Computed values

tetragonal Ca5Hg3 [I4/mcm, no. 140]; PBE; formation energy: -0.45 eV per atom [experiment: formation enthalpy -360 kJ/mol (298 K, Knudsen effusion mass spectrometry)]
monoclinic NaGe2N3 [Cm, no. 8]; r2SCAN; formation energy: -0.31 eV per atom